DFT results

rSCAN gives CuAuSb (F-43m, no. 216) an atomic volume of 21 Å³/atom.
PBEsol predicts that AlZnSbS (R3m, no. 160) has a bulk modulus of 57 GPa.
SCAN predicts that Ge2Si2C (R3m) (-1.2% biaxial strain in the (0001) plane) has a mean density of states in a window of roughly ±0.2 eV centred on E<sub>F</sub> of 0.122 states/eV per atom.
HSE06 predicts that In<sub>2</sub>AlMg (I-4m2, no. 119) (+3% (001) biaxial strain) (remark: doubtful: the k-mesh, or the interpolation on it, may be too coarse) has a mean density of states in a window of roughly ±0.2 eV centred on E<sub>F</sub> of 0.388 states/eV per atom and a mean Fermi velocity ⟨v<sub>F</sub>⟩ of 12.47 10⁵ m/s.